compound  symmetry  system  theory  remark  net spin moment of the cell [μB]  largest spin moment on one atom [μB]
ordered H2Cd0.5Zn0.5O2  P2/m  neutral H vacancy defect (v_H) (site 2 of 2), 30-atom cell  rev-vdW-DF2  -  0.992  0.291
InGaAlP3  P3m1  Si substituting for P (next to 1 Ga and 3 In), 1 in 12  hybrid DFT (HSE06)  doubtful  0.000  0.000
GeSi2N4  Cc  C on the N site (C_N) (site 2 of 4), 12.5% C  DFT (PBEsol)  doubtful  0.200  0.047
BaSrHf2O6  Cmmm  N substituting for O (site 2 of 3), 16.7% N  DFT (PBEsol)  -  1  0.474
indium gallium oxide (InGaO3)  P6_3/mmc  neutral In vacancy defect (v_In), 30-atom cell  DFT (PBE)  -  3  0.298
MgY2Se4 spinel  -  Hf on the Y site (Hf_Y), 25% Hf  DFT (PBE)  doubtful  0.375  0.150
Hf2ZrS3Se3  P3m1  Nb on the Hf site (Nb_Hf) (site 2 of 2), 12.5% Nb  PBE+D3(BJ)  -  0.999  0.534
ordered Sn0.5Ge0.5HfO3  -  Nb on the Hf site (Nb_Hf) in a sheet, 1 in 6  DFT (r2SCAN)  -  1  0.654